1. Sr5CaO6 (space group C2/m): r2SCAN meta-GGA calculated E_g (direct) 3.92 eV
2. Mg13In16 (space group I-43m, no. 217): r2SCAN meta-GGA D(E_F) 0.35 per eV per atom
3. La3Au2Zn2Si4 (space group Immm, no. 71): r2SCAN meta-GGA closest Si–Si contact distance 2.40 Å, shortest Au–Si distance 2.47 Å, shortest Zn–Si distance 2.56 Å, shortest La–Au distance 3.23 Å, shortest La–Si distance 3.26 Å
4. CaScPuO6 (space group P-31c, no. 163): r2SCAN meta-GGA local magnetic moment on Pu 1.15 μB, local magnetic moment on O -0.06 μB
5. KCuFe(PO4)2 (space group P21/c, no. 14): r2SCAN+U 3p orbital population per P atom (occupied states) 1.0, centroid of the occupied P 3p PDOS (E_VBM = 0) -5.11 eV, 2p orbital population per O atom (occupied states) 5.1, centroid of the occupied O 2p PDOS (E_VBM = 0) -2.96 eV
6. C8H10BaN2O7 (space group C2/c, no. 15): r2SCAN+rVV10 linear pressure coefficient of E_g -53.2 meV/GPa, calculated hydrostatic deformation potential of the gap (dE_g/dlnV) 1.70 eV, calculated direct band gap deformation potential ∂E_g,dir/∂ln V 0.43 eV, bulk modulus 32.0 GPa
7. Hf2AuN (space group Cmcm, no. 63): r2SCAN meta-GGA volume 15.5 Å³ per atom
8. Ba2Pb(OH)6 (space group R-3, no. 148): HSE06 hybrid DFT calculated band gap 3.98 eV
9. KN3O4 (space group P21/c, no. 14): r2SCAN meta-GGA CBM effective mass 15.00 m_0
10. RbCdNiCl6 (space group C2, no. 5): r2SCAN+U+rVV10 formation enthalpy -1.21 eV atom⁻¹
11. TiAt2Br (space group Amm2, no. 38): r2SCAN+rVV10 Ti-site V_zz -7.38 ×10²¹ V/m², EFG asymmetry parameter η at the Ti site 0.03, Ti quadrupolar coupling constant C_Q (absolute value) 44.1 MHz, maximum titanium nuclear quadrupole resonance (NQR) frequency 9.44 MHz, Br-site V_zz -11.2 ×10²¹ V/m², EFG asymmetry parameter η at the Br site 0.78
12. NaTlMnCl5 (space group C2/c): r2SCAN+U+rVV10 calculated E_g (direct) 0.65 eV, calculated band gap with SOC 0.56 eV
13. TiRhZn2 (space group P21/m, no. 11): r2SCAN meta-GGA Ti-site V_zz 2.27 ×10²¹ V/m², EFG asymmetry parameter η at the Ti site 0.82, Ti quadrupolar coupling constant C_Q (absolute value) 13.5 MHz, maximum titanium nuclear quadrupole resonance (NQR) frequency 2.69 MHz, Rh-site V_zz -4.18 ×10²¹ V/m², EFG asymmetry parameter η at the Rh site 0.46
14. In6Sn2Bi (space group C2/c, no. 15), 119Sn Mössbauer spectrum: r2SCAN meta-GGA Sn isomer shift δ (vs. CaSnO3 or SnO2) 2.59 mm/s, electric quadrupole splitting at the tin nucleus 0.48 mm/s, Sn-site V_zz -5.41 ×10²¹ V/m², EFG asymmetry parameter η at the Sn site 0.67
15. La2Au7Al12 (space group P-3, no. 147): r2SCAN meta-GGA 3p orbital population per Al atom (occupied states) 2.2, Al 3p-band center vs. E_F (occupied states) -3.87 eV
16. SrAu2Sn2 (space group C2/m, no. 12): r2SCAN meta-GGA interband contribution to ε_2 at 3 eV 13, interband contribution to ε_2 at 5 eV 5.2